Simulation summary

interstitial F at the coincidence interface of Al3Sc(111) with Si-terminated 3C-SiC(111), one solute atom per 1.16 nm², with SiC strained 4.1% and 4.1% to fit a 4:13 surface-cell match at 13.9° rotation by DFT-r2SCAN (remark: not checked against measurements; an idealized interface, with no sites tried inside the SiC; the conductor would break within itself first; includes a transfer of charge that parted faces wouldn't have) => interstitial-solute segregation energy to the SiC fracture surface from bulk Al$_3$Sc (negative for favorable segregation) -3.63 eV